Calculated properties

V_O in a-In-Ga-O (In:Ga = 1:1) (sample #4, 180 atoms) was studied in HSE06 (relaxed in HSE06) + transition-state theory with r²SCAN prefactors (remark: a learned potential made the glass; not checked against measurements; corrected for the glass's own relaxation), where its log10 D_eff [cm²/s] (T = 100 °C, EF = CBM, trapping at q = 0) equals -22.3, its log10 D_eff [cm²/s] (T = 200 °C, EF = CBM, trapping at q = 0) equals -17.8, its log10 D_eff [cm²/s] (T = 300 °C, EF = CBM, trapping at q = 0) equals -14.9 and its log10 D_eff [cm²/s] (T = 400 °C, EF = CBM, trapping at q = 0) equals -12.9.

Within ωB97M-V//ωB97X-D3(BJ), the gas-phase dissociation HfCl(NMe2)⁺ → Hf(NMe2)⁺ + Cl (remark: not checked against measurements) is found to have a ΔE_diss(0 K) of 4.49 eV.

the gas-phase DEA channel MgI(OH) + e⁻ → MgI⁻ + OH was studied in B2GP-PLYP-D3(BJ)//ωB97X-D3(BJ) (remark: not checked against measurements), where its 0 K thermochemical threshold energy equals 2.89 eV.

the transition state of the gas-phase ligand exchange Ir(acac)(CO)2 + SiCl4 → IrCl(CO)2 + SiCl3OC(CH3)(CHC(CH3)(O)) (singlet path, step 2 of 2; acac: acetylacetonate) was studied in ωB97X-D3(BJ), where its absolute value of the imaginary frequency equals 72 cm⁻¹, its iridium–chlorine interatomic distance for the additional bond joining the reactants equals 2.75 angstrom, its bond order (Mayer) of the additional Ir···Cl bonding interaction between the reactants equals 0.24 and its net Hirshfeld charge on the first reactant moiety equals 0.30 e.

An O vacancy holding one H (charge 0; as H on metal; the missing O was bonded to 1 In, 1 Ga and 1 Zn; nearest metals Zn at 1.8 Å, Ga at 1.8 Å, In at 2.5 Å, Ga at 3.1 Å and Zn at 3.2 Å) in amorphous multicomponent oxide with In, Ga and Zn cations in a mole ratio of 1:3:2 was studied in LAK on r²SCAN geometries (remark: not checked against measurements; a learned potential made the glass; this form is never the stable one in HSE06), where its rms width of the whole ESR spectrum from In, Ga and H hyperfine coupling equals 118.5 mT, its standard deviation of the full EPR spectrum due to In, Ga and H hyperfine splittings excluding the largest-contributing nucleus equals 12.0 mT and its spin participation number divided by the number of atoms in the cell (N ≈ 170) equals 0.031.

The (103) surface of Al3Ta (space group I4/mmm) (outer planes as cut: Al/Ta/Al/Al at depths of 0.0/0.6/1.1/1.7 Å, axes: 3.8 × 3.8 × 8.6 Å) was studied in optB88-vdW//rev-vdW-DF2 (remark: not checked against measurements), where its vacuum work function equals 4.56 eV. Measurements on Al3Ta (phase not stated) find a work function of 3 eV (1500 K, approximate).

Within r²SCAN+rVV10, an intact In–O bond close to the interface between amorphous SiO2 and the amorphous InGaZnO4 beneath it (model 2) (0.2 Å into the amorphous SiO2 from interface 2, total charge 0, reaction: In-O + H2O → In-OH + H-O) (remark: one path at one site in one model; the bonds that change differ from those named; not checked against measurements) is found to have an Ea,rev of 0.55 eV.

A Cl atom (bonded to Al; accepting an H bond from O; one of 3 alike) of intact adsorbed AlCl3 on a-Al2O3 (7.2 OH/nm²) (θ = 0.90 nm⁻²) was studied in PBEsol ΔSCF on r²SCAN+rVV10 geometries (remark: not checked against measurements; one small patch, and a learned potential made the glass; the surface is metastable, as it has a lower form; a bond of the surface opens), where its EB(Cl 2p3/2) − EB(Cl 2p3/2, Cl bonded to Al in AlCl3 gas) equals -2.22 eV.